Simulation summary

HSE gives the H_{i}–H_{i} center in magnesium monoxide (MgO) (charge +1, spin 1/2, about D2h symmetry, nucleus: O with 6 Mg at 2.09 to 2.11 Å, 2.75 Å from the atom with the most spin, mean of 2 alike) (remark: this charge is never the stable one) an isotropic hyperfine interaction with the oxygen-17 nucleus of -8.10 MHz, a uniaxial hyperfine constant b of the oxygen-17 nucleus (A∥ = a + 2b) of -1.58 MHz, a ¹⁷O quadrupolar coupling constant C_Q of 0.38 MHz, a quadrupolar asymmetry parameter η_Q of 0.78, a N↑ − N↓ in the atom's Voronoi cell of 0.010 electrons and a s contribution to the site's PAW-sphere spin magnetisation of 0.001 electrons.
LDA gives the tetragonal (P42/nmc) phase of HfO2 doped with Sm on 6.25% of cation sites, with 1.56% of the O sites vacant for charge compensation (fully relaxed Hf30Sm2O63 supercell, one special quasi-random structure) (remark: not checked against measurements; the tetragonal cell is distorted, and is tetragonal only on average) a shortest edge length of the pseudo-cubic unit cell of 5.043 Å, an intermediate pseudo-cubic cell parameter of 5.052 Å and a long-axis lattice parameter of the pseudocubic cell of 5.093 Å.
harmonic transition-state theory on r2SCAN+rVV10//rev-vdW-DF2 gives loss of hydrogen to the surface, cyclo[C(CH2CH3)(SiH)CHCHCHCH]* → cyclo[C(CH2CH3)(Si)CHCHCHCH]* + H*, on Ru/Si-terminated CsCl-type RuSi(110) (remark: the same calculation in rev-vdW-DF2 missed its lab check on barriers) a base-10 logarithm of the forward reaction rate constant in s⁻¹ at 200 °C of 6.8, a base-10 logarithm of the forward reaction rate constant in s⁻¹ at 300 °C of 8.0, a base-10 logarithm of the forward reaction rate constant in s⁻¹ at 400 °C of 8.8 and a common logarithm of the rate constant of the back reaction in s⁻¹ per site, at 300 °C and unit coverages of 10.1.
ωB97X-D3(BJ) gives gaseous HfCl3(OAc)⁺ (doublet, cation of: (acetato)trichlorohafnium) a zero-point energy correction of 1.500 eV.
optB88-vdW//r2SCAN+rVV10 gives the reaction SiH2(NEt2)2 → C8H21N2Si* + H* (by C-H scission; SiH2(NEt2)2 = bis(diethylamino)silane) at a full inhibitor layer of (dimethylamino)trimethylsilane (bound by SiMe3(NMe2) → SiC5H14N* + ½ H2; 1.9 per nm²) on Ru(0001) (clean surface) (lateral cell area: 1.57 nm²) (remark: not checked against measurements; the inhibitors move aside, over an unknown barrier) an energy of the adsorbed products relative to the separated reactants of -0.51 eV.
r2SCAN+rVV10 gives lone cobalt atom on a free-standing one-layer 1T-HfSe2 membrane with one missing Se atom in the top face (as adsorbed, incident from above, supercell with 47 atoms in the sheet) (remark: the spin state depends on the k-mesh) an absolute HOMO level on the vacuum scale, atom side of -4.89 eV and a LUMO energy relative to the vacuum level on the atom's side of -4.79 eV.
ωB97M-V//ωB97X-D3(BJ) gives the gas-phase dissociation YCl3(OMe2) → YCl2(OMe2) + Cl (remark: not checked against measurements) a bond dissociation energy D_0 of 5.69 eV.
PBE0-D3(BJ) gives the gas-phase reaction SiCl3(OH) → SiCl2(OH) + Cl a ΔH_diss(298 K) of the bond of 456.0 kJ mol⁻¹ and a ΔS(298 K, 1 bar) for the reaction of 147 J/(mol K).
transition-state theory on r2SCAN+rVV10 gives the reaction C4H10O3P* + H2O → BuPO3H2 + OH* at a full inhibitor layer of butylphosphonic acid (bound by BuPO3H2 + OH* → PC4H10O3* + H2O; 4.7 per nm²) on a-Ta2O5 (4.7 OH/nm²) (1.27 nm² slab cell, gas phase at 10 Pa) (remark: this method missed its lab check on layers' densities and losses; a higher saddle may lie on the way; no saddle was found; one patch of a glass that a learned potential made; the barrier from the intact adsorbed state is unknown; the loss may only thin the layer; the reference surface relaxed to a lower form; the slab has a lower form) a base-10 logarithm of the per-site net rate in s⁻¹ at 150 °C, assuming no competing reactions of -7.9, a base-10 logarithm of the per-site net rate in s⁻¹ at 250 °C, assuming no competing reactions of -4.6, a base-10 logarithm of the per-site net rate in s⁻¹ at 350 °C, assuming no competing reactions of -2.3 and a base-10 logarithm of the per-site net rate in s⁻¹ at 450 °C, assuming no competing reactions of -0.7.
r2SCAN+rVV10 gives the band of the wag of SH2 bonded to Zn (mixed with the bend of SH bonded to Zn; rock of SH2 bonded to Zn; the higher in wavenumber of 2 such; one mode per cell) on zinc-blende ZnS(110), with one H2S for each top Zn, a third of them split into SH and H (1.2 nm² cell) a fraction of the band's vibrational character from the assigned motion of 50 %.
HSE06-D3(BJ)//r2SCAN+rVV10 gives the reaction O-H* + SiMe2(C2H4CF3)(NMe2) → O-SiMe2(C2H4CF3)* + HNMe2 (SiMe2(C2H4CF3)(NMe2) = (dimethylamino)dimethyl(3,3,3-trifluoropropyl)silane) on amorphous SiO2 with 4.1 OH per nm² (1.45 nm² cell) (remark: not checked against measurements; one patch of a glass that a learned potential made; the slab has a lower form) an energy of the adsorbed products relative to the separated reactants of -1.63 eV, a reaction energy from the separated reactants to the separated products of -1.15 eV and a gaseous product desorption energy of 0.48 eV.
rev-vdW-DF2//r2SCAN+rVV10 gives SiH4 on clean InP(110) (molecular adsorbate, areal density 0.68 nm⁻²) (remark: the same calculation in r2SCAN+rVV10 missed its lab check) an adsorption energy, negative when adsorption is favourable of -0.30 eV.
HSE06 ΔSCF on r2SCAN+rVV10 geometries predicts that a C atom (in C12H33HfN4; bonded to 3 H and N; one of 4 alike) of reacted Hf(NEtMe)4 (turned into C12H33HfN4 (with H from the slab, on O)) on a-Al2O3 (7.2 OH/nm²) (adsorbate coverage of 0.45 per nm²) (remark: not checked against measurements; one small patch, and a learned potential made the glass; the surface is metastable, as it has a lower form; other products may be lower) has a C 1s binding energy shift vs. C bound to 3 H and N in gaseous TEMAH of -0.13 eV.
binary-encounter-Bethe (BEB) theory on Hartree-Fock orbitals with an ωB97M-V threshold gives gaseous TiCl3(OMe) (name: trichloro(methoxo)titanium) (remark: not checked against measurements; Hartree-Fock's electronic state may differ from DFT's) a σ_ion (total, electron impact, 12 eV) of 0.0821 Å², a σ_ion (total, electron impact, 15 eV) of 1.33 Å², a σ_ion (total, electron impact, 20 eV) of 4.98 Å², a σ_ion (total, electron impact, 30 eV) of 10.2 Å², a σ_ion (total, electron impact, 50 eV) of 14.6 Å² and a σ_ion (total, electron impact, 70 eV) of 15.6 Å².
ωB97M-V with measured sublimation enthalpies gives the reaction NiCl2(g) + H2(g) → Ni(s) + 2 HCl(g) (remark: this method missed its lab check) an enthalpy of reaction at 298 K of -1.25 eV.
r2SCAN+rVV10 predicts that antipolar orthorhombic (Pbca) ZrO2 with Sc on 6.25% of the cation sites and compensating vacancies on 1.56% of the O sites (clamped to the polar phase's (001) plane at +3% biaxial strain, in its own lowest orientation, one quasi-random Zr30Sc2O63 cell) has a cell volume per cation of 34.68 Å³ and an average in-plane stress (positive = tensile, negative = compressive) of 10.0 GPa.